zincite (ZnO), point defect Sb_{Zn}, charge +2, spin 1/2, about C3v symmetry, nucleus: O with 4 Zn at 1.97 to 2.05 Å, 3.11 Å from the atom with the most spin by r2SCAN on HSE06 geometries (remark: this charge is never the stable one) => ¹⁷O nuclear quadrupole coupling e²Qq/h 0.38 MHz, integrated spin magnetization in the atom's Voronoi volume 0.018 electrons
electron-induced fragmentation of a free In(PH3) molecule into a singly charged indium cation, neutral PH3 and 2 outgoing electrons by PBE0-D3(BJ)//ωB97X-D3(BJ) (remark: not checked against measurements) => thermochemical threshold Eth(0 K) 5.99 eV
alpha-quartz SiO2 [P3221], point defect Si_{i}, total magnetic moment 0 μB for q = +4 and 1 μB for q = +3, metastable configuration at q = +3 by DFT-HSE06 (remark: one charge is never the lowest (negative U); an unsure charge correction; one vibration describes it poorly; such values missed their lab check) => HR factor, q = +4, starting at the q = +3 geometry 84, energy of the effective phonon mode at charge +4, 1D configuration coordinate for the +4/+3 transition 39 meV, energy of the effective phonon mode at charge +3, 1D configuration coordinate for the +4/+3 transition 22 meV
InGaZnO4 [P2/m], point defect Rh_{Ga}, cation-ordered cell, minimum-energy defect configuration for every charge state by DFT-HSE06 (remark: the supercell may bias an open shell's anisotropy; not checked against measurements) => algebraically smallest eigenvalue of Pij, the elastic dipole tensor, in the 0 charge state (positive if the crystal expands) 3.3 eV, intermediate principal elastic dipole component, charge 0 (sign convention: positive = expansive) 5.9 eV, highest principal component of the elastic dipole tensor, P_max (charge state 0, positive for expansion of the host) 6.9 eV
oxygen vacancy in amorphous indium–gallium–zinc oxide (In:Ga:Zn atomic ratio 2:3:1), per-site values, averaged by DD-PBE0 (remark: a learned potential made the glass; may be too deep; leaves out levels buried in the valence band, so may be too shallow; some of its traps are shallow in r2SCAN, and may ionise in a larger cell) => filled Kohn-Sham defect level relative to the conduction band minimum, charge 0 -2.43 eV
an isolated pair of neutral Be and Ge atoms, lowest electronic state found, relative to the separate atoms by scalar-relativistic r2SCAN (remark: not checked against measurements) => interatomic potential at 0.1 Å 8994.6 eV, interatomic potential at 0.125 Å 6249.4 eV, interatomic potential at 0.15 Å 4529.1 eV, interatomic potential at 0.2 Å 2573.6 eV, interatomic potential at 0.25 Å 1587.7 eV, interatomic potential at 0.3 Å 1050.7 eV
gaseous (tert-butyl)phosphine (PH2(tBu)), C atom (bonded to 3 C and P), gas phase, single molecule by HSE06 ΔSCF on r2SCAN+rVV10 geometries => C 1s CEBE (vs. vacuum, calibrated to one measured line) 290.82 eV, ΔEB(C 1s) relative to C bound to 4 H in CH4(g) -0.02 eV
zinc-blende BP, point defect As_{B}, charge state +2, free-carrier scattering neglected, defect concentration 1 × 10²⁰ cm⁻³ by PBEsol (partly with r2SCAN force constants) + T-matrix and Boltzmann transport (remark: the same calculation in r2SCAN missed its lab check on dopants that give free carriers; from a small supercell, whose images affect the defect strongly) => suppression of the phonon thermal conductivity at 300 K 66 %, increase in inverse thermal conductivity at 300 K 3.9 m K/kW
Co(0001) (clean surface), full inhibitor layer of 3-hexyne (bound by hexyne → C6H9* + ½ H2), A = 1.47 nm², θ = 3.4 molecules nm⁻² by optB88-vdW//r2SCAN+rVV10 (remark: r2SCAN+rVV10 missed its lab check on layers' densities and losses) => mean ΔE_rxn per molecule -1.81 eV, reaction energy of putting back the most weakly held molecule -1.08 eV
antipolar orthorhombic (Pbca) HfO2 with Sr on 9.38% of the cation sites and compensating vacancies on 4.69% of the O sites, stress-free, one quasi-random Hf29Sr3O61 cell by DFT-r2SCAN (remark: not checked against measurements) => pseudocubic lattice parameter, shortest axis 5.044 angstrom, intermediate pseudocubic lattice parameter 5.151 angstrom, longest pseudocubic lattice parameter 5.270 angstrom
substrate-free HfO2 film with a thickness of 6 cation layers, cut parallel to the (010) plane of the polar Pca21 crystal, polar along c, each face carrying 2 H2O per 26 Å² surface cell by r2SCAN+rVV10 (remark: not checked against measurements) => mean cation–anion bond length in cation layer 1 (numbered from the surface, average of the two faces) 2.119 angstrom, mean cation–anion bond length in cation layer 2 (numbered from the surface, average of the two faces) 2.132 angstrom, mean cation–anion bond length in cation layer 3 (numbered from the surface, average of the two faces) 2.132 angstrom
rhombohedral InSe, point defect C_{Se}, Wyckoff 3a site, 3-fold coordinated by In, mean neighbour distance 2.65 Å by DFT-HSE06 => ZPL (e⁻ capture at q = 0) 0.90 eV, reorganization energy for electron capture by the q = 0 defect 0.11 eV, luminescence band maximum for radiative capture of an electron by the defect with charge 0 0.79 eV, emission FWHM at 300 K for electron capture in charge state 0 0.18 eV
the reaction SiClN(C(CH3)(NCH(CH3)2))(CH(CH3)2)* → SiN(C(CH3)(NCH(CH3)2))(CH(CH3)2)* + Cl* on Ni-terminated δ-Ni2Si(100) (axes b < a < c) by optB88-vdW//rev-vdW-DF2 (remark: not checked against measurements; the surface itself rearranges) => ΔrE for separately adsorbed species -0.22 eV
Ge–Si bond oxidation by peracetic acid in water (GeH2(OH)–SiH3 cluster model of SiGe), 1 M etchant, +3 explicit H2O, multi-step oxidation by PBE0-D3(BJ)/SMD//B3LYP-D4 (remark: this method missed its lab check) => Gibbs free energy of association of the separated reactants into the reactant complex at 25 °C 18.7 kJ mol⁻¹, G(TS1) − G(separated reactants) for Si–O formation at 25 °C 73.5 kJ mol⁻¹, ΔG of the pre-cleavage intermediate measured from the separated reactants at 25 °C 56.6 kJ mol⁻¹, Gibbs energy of the second transition state relative to the separated reactants (Ge-O forms, Ge-Si breaks, O-O breaks and 2 H transfers, 25 °C) 67.1 kJ/mol, relative Gibbs energy of the post-reaction complex (25 °C, separated reactants as zero) -418.3 kJ mol⁻¹
the reaction CCHCH(O)CHC* → CCHCHCHC* + O* on Ir(111) by optB88-vdW//rev-vdW-DF2 (remark: the same calculation in rev-vdW-DF2 missed its lab check) => energy barrier for the surface reaction from the adsorbed initial state 0.49 eV
SiC [P63mc], 4H, relaxed (pure) shear in the (10-10)[0001] system by DFT-r2SCAN => bond distance r_Si–C (bond with the largest elongation, shear strain 0%) 1.885 angstrom, bond distance r_Si–C (bond with the largest elongation, shear strain 1.4%) 1.891 angstrom, bond distance r_Si–C (bond with the largest elongation, shear strain 3.5%) 1.899 angstrom, bond distance r_Si–C (bond with the largest elongation, shear strain 7%) 1.917 angstrom, bond distance r_Si–C (bond with the largest elongation, shear strain 10.5%) 1.938 angstrom, bond distance r_Si–C (bond with the largest elongation, shear strain 14%) 1.963 angstrom
interstitial N at the (114)[1-10] symmetric tilt grain boundary in C11b WSi2, one solute atom per 0.82 nm² by DFT-PBEsol (remark: not checked against measurements) => interstitial segregation energy from bulk WSi2 at the lowest-energy segregation site (negative if exothermic) -2.31 eV
gas-phase dissociation GaCl2(NMe3)⁻ → GaCl2⁻ + NMe3 by ωB97M-V//ωB97X-D3(BJ) (remark: not checked against measurements) => dissociation energy at 0 K 0.40 eV
Si3N4 on the polar planes of Al0.25Ga0.75N, N atom (bonded to 1 H at 1.04 Å, 2 Si at 1.78 to 1.89 Å and 1 Ga at 2.19 Å; 3.2 Å from the defect's centre; 1.5 Å into the amorphous Si3N4 from the interface at the metal face (0001) of Al0.25Ga0.75N) at interstitial H (charge +1; 1.5 Å into the amorphous Si3N4 from the interface at the metal face (0001) of Al0.25Ga0.75N) in a stack by r2SCAN ΔSCF on HSE06 geometries (remark: atoms' shifts narrowly missed their lab check; one small model of the interface; includes this model's interface dipole) => N 1s core-level shift relative to the mean binding energy inside defect-free Al0.25Ga0.75N 1.74 eV
Co + Ge system (two neutral atoms in free space), lowest of the calculated electronic states by scalar-relativistic r2SCAN => energy separation of the two lowest-lying electronic configurations found at an internuclear distance of 1.2 Å 0.63 eV, energy separation of the two lowest-lying electronic configurations found at an internuclear distance of 1.3 Å 0.79 eV, energy separation of the two lowest-lying electronic configurations found at an internuclear distance of 1.4 Å 0.41 eV, energy separation of the two lowest-lying electronic configurations found at an internuclear distance of 1.5 Å 0.10 eV, energy separation of the two lowest-lying electronic configurations found at an internuclear distance of 1.6 Å 0.46 eV, energy separation of the two lowest-lying electronic configurations found at an internuclear distance of 1.8 Å 0.60 eV
RhCl(PF3)2 adsorbed on Si-terminated MnP-type RhSi(011) (axes b < a < c) by rev-vdW-DF2 (remark: this method missed its lab check on binding energies) => Gibbs adsorption energy within the harmonic approximation at 200 °C and 10 Pa -2.41 eV, Gibbs adsorption energy within the harmonic approximation at 300 °C and 10 Pa -2.13 eV, Gibbs adsorption energy within the harmonic approximation at 400 °C and 10 Pa -1.85 eV
CsCl-type CaHg [Pm-3m] by PBEsol + Boltzmann transport with electron-phonon scattering (remark: the same calculation in r2SCAN missed its lab check) => phonon-limited electrical resistivity at 295 K 10.8 μΩ cm, λ_mfp at 295 K, from ρλ/ρe-ph 9.74 nm
AlCpCl adsorbed on Al/Rh-terminated RhAl(110) by RPBE//rev-vdW-DF2 (remark: the same calculation in rev-vdW-DF2 missed its lab check; some starts fell apart, so it may be short-lived) => reaction energy to form it from solid aluminum and gaseous CH4, HCl and H2 4.29 eV
gas-phase reaction P(OMe)3 → P(OMe)2 + OMe by PBE0-D3(BJ) (remark: not checked against measurements) => bond dissociation energy at 298 K (as an enthalpy) 361.6 kJ mol⁻¹, ΔS of reaction at T = 298 K and p = 1 bar 178 J/(mol K)